Calculated properties

Task: estimate the a fit to the RPA's screening (on r2SCAN's bands) result for wakefieldite (yttrium orthovanadate).
Answer: inverse range of the screening 1.39 Å⁻¹

Q: What does a fit to the RPA's screening (on r2SCAN's bands) give for AgHg2AlTe4 in I-42m?
A: The inverse range of the screening is 1.13 Å⁻¹.

Q: What does a fit to the RPA's screening (on r2SCAN's bands) give for Hg2CdZnS4 in I-42m?
A: The inverse range of the screening is 1.23 Å⁻¹.

Task: estimate the a fit to the RPA's screening (on r2SCAN's bands) result for ScSbTe3 in R3m.
Answer: inverse range of the screening 1.18 Å⁻¹

Q: What does a fit to the RPA's screening (on r2SCAN's bands) give for Mg3TeSe2 in Cc?
A: The inverse range of the screening is 1.12 Å⁻¹.

Q: What does a fit to the RPA's screening (on r2SCAN's bands) give for InGa2N3 in Cmc21?
A: The inverse range of the screening is 1.38 Å⁻¹.

Task: estimate the a fit to the RPA's screening (on r2SCAN's bands) result for Y3AlO6 in Cmc21.
Answer: inverse range of the screening 1.42 Å⁻¹

Task: estimate the a fit to the RPA's screening (on r2SCAN's bands) result for La3InTe6 in P-1.
Answer: inverse range of the screening 1.19 Å⁻¹

Q: What does a fit to the RPA's screening (on r2SCAN's bands) give for Sc2TiO5 in Cmc21?
A: The inverse range of the screening is 1.39 Å⁻¹.

Q: What does a fit to the RPA's screening (on r2SCAN's bands) give for tetragonal zirconia?
A: The inverse range of the screening is 1.49 Å⁻¹.

Task: estimate the a fit to the RPA's screening (on r2SCAN's bands) result for ScInS3 in I41/amd.
Answer: inverse range of the screening 1.25 Å⁻¹

Task: estimate the a fit to the RPA's screening (on r2SCAN's bands) result for wolframite-type magnesium tungstate.
Answer: inverse range of the screening 1.44 Å⁻¹